{"compound": "isolated neutral Sr–Bi diatomic system", "system": "lowest electronic state found, head-on collision, by centre-of-mass energy", "method": "scalar-relativistic r2SCAN", "remark": "not checked against measurements", "minimum approach distance at an energy of 300 eV [Å]": 0.997, "minimum approach distance at an energy of 1000 eV [Å]": 0.738, "minimum approach distance at an energy of 3000 eV [Å]": 0.534}
{"compound": "a-Si3N4 with 4.3 F/nm² and 4.3 NH/nm²", "system": "reaction Mo(CO)6 → Mo(CO)5* + CO, 1.16 nm² cell, gas at 10 Pa", "method": "transition-state theory on r2SCAN+rVV10", "remark": "this method missed its lab check on sticking probabilities; its edge-sharing tetrahedra may be unusually reactive; one patch of a glass that a learned potential made; the slab has a lower form", "base-10 logarithm of the per-site net rate in s⁻¹ at 150 °C, assuming no competing reactions": -9.6, "base-10 logarithm of the per-site net rate in s⁻¹ at 250 °C, assuming no competing reactions": -7.7, "base-10 logarithm of the per-site net rate in s⁻¹ at 350 °C, assuming no competing reactions": -6.4, "base-10 logarithm of the per-site net rate in s⁻¹ at 450 °C, assuming no competing reactions": -5.5}
{"compound": "B3-type Al0.67Sc0.33N with In at 12.5% cation-site occupancy", "system": "stress-free, one quasi-random Al26Sc16In6N48 cell", "method": "r2SCAN+rVV10", "remark": "not checked against measurements", "relative energy (wurtzite phase = 0) [meV per formula unit]": 94.7}
{"compound": "intermetallic NiAl", "space_group": "Pm-3m", "system": "free-standing (100) nanofilm (thickness 1.29 nm), 9 atomic layers, both faces Al-terminated, 300 K, current along [011]", "method": "DFT (r2SCAN)", "remark": "not checked against measurements", "ballistic conductance per unit width for a Fermi level shift of -0.2 eV [G₀/nm]": 17.0, "ballistic conductance per unit width for a Fermi level shift of -0.1 eV [G₀/nm]": 15.9, "ballistic conductance per unit width for a Fermi level shift of +0.1 eV [G₀/nm]": 16.8, "ballistic conductance per unit width for a Fermi level shift of +0.2 eV [G₀/nm]": 17.7}
{"compound": "Cu substituting for Sc at the Σ3 (112)[1-10] symmetric tilt grain boundary in L12 Al3Sc", "system": "one solute atom per 1.64 nm²", "method": "DFT (PBEsol)", "remark": "not checked against measurements; the solute relaxes over 1 Å off that site", "segregation energy at the most stable site, relative to a substitutional site in bulk Al3Sc (negative = favorable segregation) [eV]": -1.41}
{"compound": "gaseous CH2FCH2F", "system": "name: 1,2-difluoroethane", "method": "binary-encounter-Bethe (BEB) theory on Hartree-Fock orbitals with an ωB97M-V threshold", "remark": "not checked against measurements", "total electron-impact ionization cross section Q_ion(15 eV) [Å²]": 0.176, "total electron-impact ionization cross section Q_ion(20 eV) [Å²]": 0.970, "total electron-impact ionization cross section Q_ion(30 eV) [Å²]": 3.03, "total electron-impact ionization cross section Q_ion(50 eV) [Å²]": 5.30, "total electron-impact ionization cross section Q_ion(70 eV) [Å²]": 6.18, "total electron-impact ionization cross section Q_ion(100 eV) [Å²]": 6.50}
{"compound": "vapor-phase conversion of MoCl4 and SiH3 into MoCl3 and SiH3Cl by an abstraction mechanism", "method": "r2SCAN-D4//ωB97X-D3(BJ)", "remark": "the same calculation in ωB97M-V missed its lab check on transition metals' reaction enthalpies", "enthalpy change of the reaction at 298 K [kJ mol⁻¹]": -92.6}
{"compound": "aqueous conversion of [Cu(C5HF6O2)(H2O)2] (distorted tetrahedral, singlet, ligand bound by 2 carbonyl O) to [Cu(C5HF6O2)(H2O)] (T-shaped, singlet, ligand bound by 2 carbonyl O)", "system": "balanced by liquid water; ligand, in any protonation state: hexafluoroacetylacetonate", "method": "r2SCAN-D4/SMD//B3LYP-D4 with no outer waters", "remark": "not checked against measurements", "standard Gibbs energy difference (products − reactants) at 25 °C [kJ mol⁻¹]": -3.0}
{"compound": "amorphous In-Ga-Zn oxide (In:Ga:Zn = 1:3:6)", "system": "Ga atom (bonded to 4 O; 3.80 Å from the defect) at an O vacancy holding one H (charge -1; as H on metal; the missing O was bonded to 1 Ga and 3 Zn; nearest metals Ga at 1.7 Å, Zn at 2.0 Å, Zn at 2.7 Å, Zn at 3.1 Å and Zn at 3.2 Å)", "method": "DFT (r2SCAN)", "remark": "such values missed their lab check; a learned potential made the glass; it may ionize in a larger cell; metals trap two of the electrons, and in HSE06 such forms are almost never as stable as charge +1", "⁷¹Ga quadrupolar coupling constant C_Q [MHz]": 14.9, "asymmetry parameter of the nuclear quadrupole interaction": 0.47}
{"compound": "atomic Ru adsorbed on Ru(0001) precovered with 3.9 C per nm²", "system": "1.02 nm² cell", "method": "rev-vdW-DF2", "remark": "the search may have missed a lower arrangement of the layer", "net QTAIM charge on the adsorbate [e]": 0.25, "ΔWF on adsorption [eV]": -0.65, "harmonic ν_max of the adsorbate [cm-1]": 245}
{"compound": "Li-B co-doped wurtzite ZnO with 25% Li and 25% B on the cation sites", "system": "stress-free, one quasi-random Zn24Li12B12O48 cell", "method": "hybrid DFT (HSE06)", "remark": "not checked against measurements", "static dielectric constant in the c-plane, strain-clamped": 8.15, "κ_33 (static, fixed strain)": 10.07}
{"compound": "3C-SiC (F-43m) with N on 3.12% of the Si sites (1.5×10²¹ cm⁻³)", "system": "periodic array of neutral dopants, at the undoped r2SCAN lattice, site symmetry 3m, no spin-orbit coupling", "method": "DFT (r2SCAN)", "remark": "not checked against measurements; the valence band edge is ill-defined", "doping-induced shift of the lowest level of the split valence band edge (minority spin) [eV]": -0.619, "minority-spin spectral weight of the lowest level of the split valence band edge [%]": 11, "shift of the second-lowest minority-spin VBM-derived level upon doping [eV]": -0.010, "minority-spin spectral weight carried by the second-lowest level arising from the splitting of the valence band maximum (VBM) [%]": 64, "shift on doping of the third-lowest level into which the valence band edge splits (minority spin) [eV]": 0.582, "spectral weight of the third-lowest level into which the valence band edge splits (minority spin) [%]": 21}
{"compound": "Mo(110) surface covered by half a monolayer of oxygen on triply coordinated sites in a (2×1) pattern", "system": "reaction Hf(NMe2)4 → C8H23HfN4* + H* (by C-H scission, with the H going to the surface's O; Hf(NMe2)4 = tetrakis(dimethylamido)hafnium), 1.12 nm² cell", "method": "rev-vdW-DF2//r2SCAN+rVV10", "remark": "r2SCAN+rVV10 missed its lab check on barriers; crowded by its periodic images; other bonds change too; the adsorbed molecule has a nearly broken bond", "energy barrier with respect to the adsorbed state [eV]": 1.31}
{"compound": "cubic GaP", "system": "Ni dopant on a Ga site", "method": "DD-RSH-CAM", "remark": "may be too deep; less sure for a partly filled d or f shell; this method missed its lab check", "(0/−) thermodynamic transition level above the valence band edge [eV]": 0.43, "(0/−) thermodynamic transition level below the conduction band edge [eV]": 1.88, "experimental value": "GaP (F-43m): defect level above the valence band 500 meV (for Ni, acceptor, Ni3+ (d7)), defect level below the conduction band 0.82 eV (for Ni, acceptor, one of two levels)"}
{"compound": "amorphous In-Ga-Zn oxide (In:Ga:Zn = 10:1:1)", "system": "9 non-hydroxyl O atoms (those within 4 Å of the defect) at interstitial H (charge +1; as a hydroxyl; nearest metals In at 2.7 Å, In at 2.7 Å, In at 2.8 Å, In at 2.8 Å and In at 2.9 Å)", "method": "DFT (r2SCAN)", "remark": "not checked against measurements; a learned potential made the glass; without the cell's charged background, about 0.2 eV higher per unit of positive charge", "average initial-state O 1s core-level binding energy shift relative to the same atoms in the defect-free structure [eV]": 0.19}
{"compound": "intermetallic CaCu2Sn2", "space_group": "C2/m", "system": "r2SCAN structure, axes b < c < a", "method": "PBEsol + Boltzmann transport with a constant mean free path", "remark": "the same calculation in r2SCAN missed its lab check", "ordinary Hall effect (OHE) coefficient averaged over orientations at 295 K (weak field, negative for electrons) [×10⁻¹⁰ m³/C]": 2.27}
{"compound": "a-InGaZnO4 at a low density of 5.53 g/cm³", "system": "Zn atom (bonded to 4 O; 3.39 Å from the defect) at interstitial H (charge -1; as H on metal; nearest metals Ga at 1.5 Å, Ga at 2.5 Å, Ga at 2.6 Å, Zn at 3.2 Å and Ga at 3.4 Å)", "method": "DFT (r2SCAN)", "remark": "such values missed their lab check; a learned potential made the glass; usually not the lowest form at this charge; includes a lasting rearrangement of the glass; the sign means little, as η is near 1", "C_Q(⁶⁷Zn) [MHz]": 19.4, "asymmetry parameter of the nuclear quadrupole interaction": 0.91}
{"compound": "Mo(NH3)F* → Mo(NH3)* + F* on the Mo/N-terminated β-Mo2N(001) surface", "method": "rev-vdW-DF2", "remark": "this method missed its lab check", "transition-state energy relative to the adsorbed reactant [eV]": 0.51}
{"compound": "pseudomorphic Zr overlayer on W(100)", "method": "r2SCAN+rVV10", "remark": "this method missed its lab check on wetting; the slab's magnetism may be an artefact", "energy per atom to add ML 1, referenced to strain-free bulk metal (negative if wetting) [eV]": -1.79, "formation energy per atom of monolayer 2 relative to the unstrained bulk metal [eV]": 0.19, "formation energy per atom of monolayer 3 relative to the unstrained bulk metal [eV]": 0.05, "change in surface energy on adding the first monolayer, relative to the bulk metal [J/m^2]": -2.87, "first-layer binding energy per atom with respect to isolated gas-phase atoms (positive if bound) [eV]": 7.75, "energy per atom to bury the first monolayer beneath the top substrate layer [eV]": 2.39}
{"compound": "Ti2InN (titanium indium nitride)", "space_group": "P63/mmc", "system": "r2SCAN structure", "method": "hybrid DFT (HSE06)", "⟨v_F⟩ [×10⁵ m/s]": 4.92}
{"compound": "diamond cubic Si", "space_group": "Fd-3m", "system": "Pd on Si's site, net spin 0 μB at charge +2 and 1 μB at charge +1", "method": "DD-r2SCAN", "remark": "from an extrapolated curve; such barriers missed their lab check, and real ones can be far lower", "classical electron trapping barrier from configuration-coordinate potential energy curves, defect charge +2 before capture [eV]": 2.02}
{"compound": "gas-phase ion-pair formation e⁻ + NbO(OMe) → NbO⁺ + OCH3⁻ + e⁻", "method": "PBE0-D3(BJ)//ωB97X-D3(BJ)", "remark": "not checked against measurements", "0 K thermochemical limit for the reaction [eV]": 9.86}
{"compound": "freestanding Hf0.5Zr0.5O2 membrane with (001) faces and 6 cation layers, derived from the polar oIII polymorph (Pca2_1)", "system": "polar axis c, Hf and Zr in alternate planes, in-plane lattice relaxed, with areas as cut, bare, faces named by its polarization as cut", "method": "one-shot HSE06 on r2SCAN+rVV10 orbitals and geometries", "remark": "not checked against measurements; the film left that phase as it relaxed, and what it became depends on the search; the k-mesh can miss a band edge", "ionization potential of the positively poled surface [eV]": 9.11, "ionization potential of the negatively polarized surface [eV]": 9.10, "EA of the positively polarized surface [eV]": 3.02, "electron affinity χ of the negatively poled surface [eV]": 3.01, "calculated electronic band gap (counting any surface states) [eV]": 6.09}
{"compound": "gas-phase bond fission of BF2(OH2) yielding BF(OH2) + F", "method": "CCSD(T)//ωB97X-D3(BJ)", "remark": "not checked against measurements; a ligand is only loosely held, with no true bond", "BDE at 0 K [eV]": 4.87}
{"compound": "N on Se's site beside a vacancy of Se in the same plane in free-standing monolayer 2H-WSe2", "method": "r2SCAN+rVV10", "remark": "not checked against measurements", "binding energy E_b for neutral defects (isolated defects minus complex) [eV]": 0.05}
{"compound": "amorphous HfO2 with 6.7 OH per 100 Å² of surface", "system": "reaction Hf(NMe2)4 → HfC8H24N4(H)* (in which the surface's O-H bond parts, with what it took from the surface in brackets; Hf(NMe2)4 = tetrakis(dimethylamido)hafnium) at a full inhibitor layer of 3-hexyne (bound by hexyne + H* → C6H11*; 2.5 per nm²), 1.19 nm² cell", "method": "ωB97M-V//r2SCAN+rVV10", "remark": "not checked against measurements; one patch of a glass that a learned potential made", "apparent activation energy relative to the separated reactants [eV]": 0.14, "energy barrier with respect to the adsorbed state [eV]": 0.99, "ΔE‡ shift of the TS level by the inhibitor (inhibited − uninhibited, best site on each) [eV]": 2.78}
{"compound": "1st TS of Ga-P scission in GaP wet etching (etchant HF, water solvent, cluster model Ga(OH)2(H2O)-PH2)", "system": "2 further explicit waters, etchant at 1 mol/L, a path on which the metal first binds the new group; at this point: Ga-F forms, Ga-O breaks and 2 H transfers", "method": "B3LYP-D4/C-PCM", "distance between the central Ga and the leaving P [Å]": 2.332, "magnitude of the imaginary wavenumber [cm-1]": 180, "incipient Ga–F bond length [Å]": 2.370, "entering group–reaction centre–leaving group angle [degrees]": 86}
{"compound": "methylated amorphous SiO2 with 2.8 Si-CH3/nm² and 1.4 OH/nm² (model of SiOCH)", "system": "reaction O-H* + Ta(NMe2)5 → O-Ta(NMe2)4* + HNMe2 (Ta(NMe2)5 = pentakis(dimethylamido)tantalum) at a full inhibitor layer of (dimethylamino)trimethylsilane (bound by SiMe3(NMe2) + H* → SiC3H9* + C2H7N; 0.7 per nm²), 1.45 nm² cell, gas at 10 Pa", "method": "transition-state theory on optB88-vdW//r2SCAN+rVV10", "remark": "not checked against measurements; one patch of a glass that a learned potential made; the slab may have a lower form; with estimated vibrations", "Arrhenius activation energy E_a with the adsorbed state as initial state, T = 250 °C [eV]": 0.83, "decadic logarithm of the rate coefficient in s⁻¹ for reaction out of the adsorbed state at 250 °C": 5.8, "lg(k_rev/s⁻¹), T = 250 °C": 5.3, "log10 γ (γ = reaction probability per collision) at 250 °C": -4.2}
{"compound": "interstitial H in amorphous In-Ga-Zn oxide (In:Ga:Zn = 5:1:3)", "system": "168-atom sample no. 6", "method": "DD-PBE0", "remark": "a learned potential made the glass; not checked against measurements", "energy below the CB edge at which the formation energies of the most stable +1 site and the most stable -1 site cross (hydride only for charge -1) [eV]": -0.94, "thermodynamic (+1/-1) level measured downwards from the conduction band minimum, with the site optimized separately for each charge state [eV]": -0.60}
{"compound": "isolated neutral Sb–Xe diatomic system", "system": "lowest electronic state found, relative to the separate atoms", "method": "scalar-relativistic Hartree-Fock", "remark": "not checked against measurements", "energy relative to the separated atoms at R = 1.4 Å [eV]": 75.66, "energy relative to the separated atoms at R = 1.5 Å [eV]": 54.43, "energy relative to the separated atoms at R = 1.6 Å [eV]": 39.34, "energy relative to the separated atoms at R = 1.8 Å [eV]": 20.76, "energy relative to the separated atoms at R = 2 Å [eV]": 11.26, "energy relative to the separated atoms at R = 2.2 Å [eV]": 6.487}
{"compound": "first transition state in the aqueous oxidation of the Si-Si bond of SiH-Si across the dimer of a nine-atom cage cut from Si(100) and capped with H (a cluster model of silicon) by H2O2", "system": "3 further explicit waters, etchant at 1 mol/L, multistep oxidation; at this point: Si-O forms and 2 H transfers", "method": "B3LYP-D4/C-PCM", "Si–Si(leaving group) distance [Å]": 2.379, "magnitude of the imaginary wavenumber [cm-1]": 378}
{"compound": "step SiH4* + I* → SiH3* + HI* on TaSi2(10-12) with Si termination", "method": "RPBE//rev-vdW-DF2", "remark": "the surface itself rearranges; the barrier may be far too high, as the path may not begin at the reactant's lowest pose", "E_TS − E_IS, with the reactants adsorbed separately as the initial state [eV]": 1.40}